DFT results

According to r²SCAN, CaPdAg [Imma] has an electron-phonon coupling constant λ of 0.151 and an electrons' mean free path at 300 K of 21.99 nm. According to HSE, LiInSSe [No. 24] (+3% uniaxial deformation along [100]) has a calculated smallest direct gap of 2.875 eV.